Calculated properties

When a free-standing HfO2 slab (parent phase: monoclinic P21/c, orientation: (100), cation layers: 6) (27 Å² surface cell, 1 O swapped for NH on each of the top and bottom faces) is calculated with r2SCAN+rVV10 (remark: the same calculation in HSE06 missed its lab check; sensitive to the arrangement of H; the k-mesh can miss a band edge), the ionization energy from the bulk VBM averaged over both surfaces is 6.36 eV.
We ran one-shot HSE06 on r2SCAN+rVV10 orbitals and geometries on a free-standing ZrO2 slab (parent phase: monoclinic P21/c, orientation: (-101), cation layers: 8) (biaxial strain ε = +3%, bare surfaces) (remark: this method missed its lab check; the k-mesh can miss a band edge) and found that its ionization energy from the bulk VBM averaged over both surfaces is 7.27 eV.
When a freestanding (100)-oriented nonpolar Pbcn Hf0.5Zr0.5O2 thin film with a thickness of 8 cation layers (4.9 x 5.7 x 5.2 Å reference cell for hkl, interleaved Hf and Zr planes, uncovered surfaces) is calculated with one-shot HSE06 on r2SCAN+rVV10 orbitals and geometries (remark: this method missed its lab check; the k-mesh can miss a band edge), the ionization energy from the bulk VBM averaged over both surfaces is 8.67 eV.